formula  symmetry  case  method  result
Mg3TaIr4  P4/mmm  -  DFT (r2SCAN)  Im ε_inter at ħω = 3 eV 15; Im ε_inter at ħω = 5 eV 9.6
Pu3PbH  Pm-3m  -  DFT (r2SCAN)  Pu magnetic moment 4.84 Bohr magnetons; Pb magnetic moment -0.25 Bohr magnetons; H magnetic moment 0.14 Bohr magnetons
Ca2Rh2InSn3  Cm  -  DFT (r2SCAN)  ε1 at 633 nm 0.33; Im(ε) at 633 nm 13
Li2PbGeSe4  I-42m  -  r²SCAN shifted to the HSE06 gap with spin–orbit coupling  long-wavelength refractive index 2.88; high-frequency dielectric constant 8.32; refractive index at 589 nm 3.48; Δn(λ → ∞) 0.043; birefringence (λ = 589 nm) 0.072; direct-transition absorption onset at α = 1 × 10⁴ cm⁻¹ 1.77 eV
ordered Pt3Ga0.5Al0.5  P4/mmm  -  DFT (r2SCAN)  D(EF) 0.68 per eV per atom
FeIr4CuGa2  P4/mmm  193Ir Mössbauer resonance  DFT (r2SCAN)  chemical isomer shift of Ir relative to iridium metal -0.97 mm/s
Ca2YbRuO6  P21/c  -  DFT (r2SCAN)  electron effective mass for density of states calculations 15 m_0; electron effective density of states (Nc) at room temperature 1.4e+21 cm^-3; separation between the lowest conduction band and the next one of the same spin 0.28 eV; effective mass of holes 4.0 m_0; density-of-states mass md* for holes 3.9 m_0; Nv at room temperature 1.9e+20 cm^-3
Cu2MnSiS4  Pmn21  -  DFT (r2SCAN)  hole effective mass along the a axis 0.88 m_0; hole effective mass along c 2.7 m_0; hole effective mass along b 3.4 m_0